crystal & space group & functional & remark & result \\
\hline
L10 IrTi & - & r2SCAN meta-GGA & - & imaginary part of the interband dielectric function at 3 eV 24; imaginary part of the interband dielectric function at 5 eV 15 \\
Pd5ZnP & P4/mmm & r2SCAN meta-GGA & - & elastic shear modulus 60.6 GPa; modulus of elasticity in tension 163 GPa; Poisson's ratio 0.34; ρ$_{calc}$ 10.1 g cm⁻³; bulk modulus 175 GPa; A$_U$ 0.54 \\
Ca$_8$P$_5$Se & I$\bar{4}$ & r2SCAN meta-GGA & - & calculated band gap 0.0 eV \\
francium americium chloride FrAmCl$_3$ & I4/mcm & r²SCAN+rVV10 shifted to the HSE06 gap & - & calculated absorption onset relative to the band gap 0.43 eV; absorption threshold for vertical transitions at α = 10 μm⁻¹ 2.73 eV; direct-transition absorption coefficient α(589 nm) 0.35 per μm; limiting efficiency of a 0.5-micrometre-thick solar cell based on the direct absorption spectrum 15.1 % \\
VWRu2 & P4/mmm & r2SCAN meta-GGA & - & density of states at the Fermi energy including spin-orbit interaction 0.58 per eV per atom; atomization energy per atom with SOC 6.22 eV atom⁻¹ \\
rubidium lithium protactinium sulfide Rb$_2$Li$_2$PaS$_4$ & C2/m & r²SCAN+rVV10 & - & average Bader volume per Rb atom 28.0 Å3; average Bader volume per Li atom 3.5 Å3; average Bader volume per Pa atom 20.3 Å3; average Bader volume per S atom 34.6 Å3 \\
IO$_6$PdRb & P312 & r²SCAN shifted to the HSE06 gap & - & long-wavelength refractive index 2.03; optical permittivity ε$_{opt}$ 4.13; n at 589 nm 2.13; optical birefringence (λ → ∞) 0.259; optical birefringence at 589 nm 0.326; Abbe no. 12 \\
TiFePtAl & F-43m & r2SCAN meta-GGA & - & L* value 75; color coordinate a* 1; b* -5; CIE 1976 a,b chroma 5 \\
Sr-Ca-Al compound SrCaAl$_2$ & Cmcm & r2SCAN meta-GGA & - & resistivity–mean free path product along the worst axis 56.2 ×10⁻¹⁶ Ω m² \\
B$_3$H$_4$NO$_5$ & C2/c & r2SCAN meta-GGA & - & Bader partial charge averaged over N sites -1.20 e; Bader partial charge averaged over H sites 0.51 e; Bader partial charge averaged over B sites 2.44 e; Bader partial charge averaged over O sites -1.63 e \\
Sr-Ni compound SrNi$_2$ & C2/m & r2SCAN meta-GGA & - & closest Ni–Ni contact distance 2.32 Å; Sr–Ni nearest-neighbor distance 3.00 Å \\
Sb$_8$Se$_{24}$Sn$_5$Tl$_4$ & C2/m & r²SCAN+rVV10 & - & imaginary part of the interband dielectric function at 0.5 eV 4.0; imaginary part of the interband dielectric function at 0.75 eV 4.6; imaginary part of the interband dielectric function at 1 eV 4.9; imaginary part of the interband dielectric function at 1.25 eV 3.6; imaginary part of the interband dielectric function at 1.5 eV 3.6; imaginary part of the interband dielectric function at 2 eV 8.4 \\
cesium magnesium zinc arsenide Cs$_2$MgZnAs$_2$ & Ibam & r²SCAN+rVV10 shifted to the HSE06 gap & - & calculated absorption onset relative to the band gap 0.74 eV; absorption threshold for vertical transitions at α = 10 μm⁻¹ 2.68 eV; direct-transition absorption coefficient α(589 nm) 2.9 per μm; limiting efficiency of a 0.5-micrometre-thick solar cell based on the direct absorption spectrum 16.6 % \\
Pd-In-Sn compound Pd$_4$In$_3$Sn & Im$\bar{3}$m & r2SCAN meta-GGA & - & imaginary part of the interband dielectric function at 3 eV 8.8; imaginary part of the interband dielectric function at 5 eV 8.2 \\
lithium cerium telluride Li$_3$CeTe$_3$ & R$\bar{3}$ & r²SCAN+rVV10 & - & magnitude of the Ce spin magnetic moment with spin-orbit coupling 1.03 μB \\
chromium niobate & P2/c & r²SCAN+U & - & antiferromagnetic-to-paramagnetic transition temperature 21 K; mean-field ordering temperature 34 K; θ$_{CW}$ 15 K; total magnon bandwidth W$_{mag}$ 9.4 meV; maximum magnon velocity v$_{max}$ 1.2 km s⁻¹; min. magnon speed 0.93 km s⁻¹ \\
Sc3Ag3Ge2Si & P-62m & r2SCAN meta-GGA & - & Bader partial charge averaged over Sc sites 1.58 e; Bader partial charge averaged over Ag sites -0.51 e; Bader partial charge averaged over Ge sites -1.29 e; Bader partial charge averaged over Si sites -0.63 e \\
lithium cadmium gallium fluoride LiCdGaF$_6$ & P$\bar{3}$1c & r2SCAN meta-GGA & - & density-of-states mass of conduction electrons 0.53 m_e; conduction-band effective DOS at 300 K 9.7e+18 per cm³; E$_{CB2}$ − E$_{CB1}$ 1.55 eV; m$_h$* 2.2 m_e; density of states effective mass of holes 13 m_e; N$_V$ (300 K) 1.1e+21 per cm³ \\
Ce-Al compound Ce$_3$Al & Pm$\bar{3}$m & r2SCAN meta-GGA & - & average Bader volume per Ce atom 25.8 Å3; average Bader volume per Al atom 29.3 Å3 \\
LaCuAuGa2 & Imm2 & r2SCAN meta-GGA & - & real part ε$_1$ of the complex permittivity for 633 nm light -8.0; imaginary dielectric function ε$_2$(633 nm) 16 \\
Ni-Pd-Pt-Sn compound Ni$_2$PdPtSn$_2$ & P4mm & r2SCAN meta-GGA & - & density of states at the Fermi energy including spin-orbit interaction 0.32 per eV per atom \\
ZnSiF6·6H2O & R-3 & r²SCAN+rVV10 & - & effective mass of electrons 0.54 m_e \\
Y-Ni-Ga compound YNiGa$_3$ & Pnma & r2SCAN meta-GGA & - & imaginary part of the interband dielectric function at 0.5 eV 61; imaginary part of the interband dielectric function at 0.75 eV 46; imaginary part of the interband dielectric function at 1 eV 31; imaginary part of the interband dielectric function at 1.25 eV 27; imaginary part of the interband dielectric function at 1.5 eV 23; imaginary part of the interband dielectric function at 2 eV 20 \\
terbium stannate & Fd$\bar{3}$m & r²SCAN shifted to the HSE06 gap & 4f levels left out & long-wavelength refractive index 1.95; optical permittivity ε$_{opt}$ 3.79; n at 589 nm 1.98; Abbe no. 43; absorption threshold for vertical transitions at α = 1 μm⁻¹ 5.14 eV; calculated absorption onset relative to the band gap 0.60 eV \\
La-Cu-Zn compound La$_3$CuZn$_3$ & Imm2 & r2SCAN meta-GGA & - & elastic modulus c$_{11}$ 55.1 GPa; elastic modulus c$_{12}$ 29.4 GPa; elastic modulus c$_{13}$ 34.9 GPa; elastic modulus c$_{22}$ 87.3 GPa; elastic modulus c$_{23}$ 36.0 GPa; elastic modulus c$_{33}$ 76.9 GPa \\
platinum aluminum antimonide Pt$_9$Al$_2$Sb & P4/mmm & r2SCAN meta-GGA & - & bulk elastic modulus 234 GPa \\
Sc-Fe-Pt compound Sc$_2$FePt$_9$ & P4/mmm & r2SCAN meta-GGA & - & bulk elastic modulus 228 GPa \\
Sr-Ir-In compound Sr$_3$Ir$_2$In$_3$ & Cmcm & r2SCAN meta-GGA & - & width of the hyperbolic frequency range 0.00 eV; mean imaginary part of the interband dielectric function from 800 to 2500 nm 33 \\
TlCoInF6 & C2/m & r²SCAN+U & - & density-of-states mass of conduction electrons 3.0 m_e; conduction-band effective DOS at 300 K 1.3e+20 per cm³; energy distance to the next-lowest conduction band with the same spin orientation 0.01 eV; m$_h$* 12 m_e; density of states effective mass of holes 12 m_e; N$_V$ (300 K) 1e+21 per cm³ \\
MnGeO4 & Cmmm & r²SCAN+U & - & elastic modulus c$_{44}$ 184 GPa; elastic modulus c$_{55}$ 143 GPa; elastic modulus c$_{66}$ 50.2 GPa \\
RbPaTe3 & P63/mmc & HSE06 hybrid DFT & - & calculated band gap 0.1 eV \\
ScZrRu & Cmcm & r2SCAN meta-GGA & - & Zr–Ru nearest-neighbor distance 2.62 Å; Sc–Ru nearest-neighbor distance 2.73 Å \\